[GGA-PBEsol] tetragonal ordered In0.5Al0.5P (P-4m2), constrained to the GaAlP2 lattice: hole conductivity effective mass (directional harmonic mean) = 0.277 mₑ
[revPBE] B1 sodium chloride, pressurized to 4 GPa: hole conductivity effective mass (directional harmonic mean) = 1.194 mₑ
[GGA-PBEsol] tetragonal ordered Sc0.75Al0.25N (I4/mmm), +0.5% biaxial strain parallel to (001) (remark: doubtful: the gap is so narrow that the bands may be inverted): hole conductivity effective mass (directional harmonic mean) = 0.330 mₑ
[GGA-PBEsol] monoclinic AlBN2 (Cm): hole conductivity effective mass (directional harmonic mean) = 0.837 mₑ, Voigt–Reuss–Hill shear modulus = 165.6 GPa, Hill-averaged Young's modulus = 410.6 GPa, highest Gamma-point phonon wavenumber of the calculated cell = 991.5 1/cm, E_mix (ref. AlN and BN, both P63mc) = 333.0 meV atom⁻¹, Poisson's ratio (Hill) = 0.240
[GGA-PBEsol] calcite-type magnesium carbonate: hole conductivity effective mass (directional harmonic mean) = 3.157 mₑ
[GGA-PBE] zinc-blende gallium phosphide, pressurized to 4 GPa: hole conductivity effective mass (directional harmonic mean) = 0.209 mₑ; vs experimental value: GaP (F-43m) at ambient pressure: hole mass = 0.5 m_e (298 K)
[TASK] Ca3NSb (Pm-3m), +1.6% uniaxial strain along [001]: hole conductivity effective mass (directional harmonic mean) = 0.276 mₑ
[DFT-LDA] fluorite-type strontium chloride (Fm-3m): hole conductivity effective mass (directional harmonic mean) = 0.997 mₑ
[GGA-PBEsol] tetragonal TiSiC2 (P-4m2), +2% equibiaxial strain in (110), other strain components zero: hole conductivity effective mass (directional harmonic mean) = 1.215 mₑ, strain-induced change in total energy = 11.04 meV atom⁻¹, mean biaxial stress (tension positive) = 7.559 GPa
[r²SCAN] Rb2AgBiCl6 (Fm-3m): hole conductivity effective mass (directional harmonic mean) = 0.420 mₑ
[r²SCAN] tetragonal CsKH2F4 (I422): hole conductivity effective mass (directional harmonic mean) = 3.019 mₑ
[DFT-LDA] tetragonal In2AlP2Sb (I-4m2): hole conductivity effective mass (directional harmonic mean) = 0.118 mₑ
[GGA-PBE] trigonal GaB2N2P (P3m1), constrained to the AlB2N2P lattice: hole conductivity effective mass (directional harmonic mean) = 0.374 mₑ
[DFT-LDA] tetragonal InAl2PAs2 (I-4m2), +1.5% equibiaxial strain in (001), other strain components zero: hole conductivity effective mass (directional harmonic mean) = 0.189 mₑ, strain-induced change in total energy = 5.232 meV atom⁻¹, mean biaxial stress (tension positive) = 2.339 GPa
[GGA-PBE] ScAlN2 (R3m) (remark: doubtful): hole conductivity effective mass (directional harmonic mean) = 2.298 mₑ
[GGA-PBEsol] antifluorite potassium telluride (remark: doubtful): hole conductivity effective mass (directional harmonic mean) = 2.435 mₑ
[PW91] hexagonal lanthanum oxysulfide, +1.5% biaxial strain parallel to (0001): hole conductivity effective mass (directional harmonic mean) = 1.797 mₑ
[PBE+D3(BJ)] rock-salt barium sulfide, +2% equibiaxial strain in (001), other strain components zero: hole conductivity effective mass (directional harmonic mean) = 0.572 mₑ, strain-induced change in total energy = 8.275 meV atom⁻¹, mean biaxial stress (tension positive) = 2.068 GPa
[GGA-PBE] YAlN2 (P3m1): hole conductivity effective mass (directional harmonic mean) = 1.951 mₑ
[DFT-LDA] calcite-type scandium borate: hole conductivity effective mass (directional harmonic mean) = 1.580 mₑ
[GLLB-SC] tetragonal ordered CdS0.5Se0.5 (P-4m2), +2% strain applied along the [001] axis: hole conductivity effective mass (directional harmonic mean) = 0.312 mₑ
[GGA-PBEsol] Rb3KF4 (Pm-3m) (remark: doubtful): hole conductivity effective mass (directional harmonic mean) = 2.507 mₑ
[r²SCAN] tetragonal lead titanate (PbTiO3) (P4mm), pressurized to 4 GPa: hole conductivity effective mass (directional harmonic mean) = 0.473 mₑ
[r²SCAN+rVV10] calcite calcium carbonate (R-3c), pressurized to 20 GPa: hole conductivity effective mass (directional harmonic mean) = 2.344 mₑ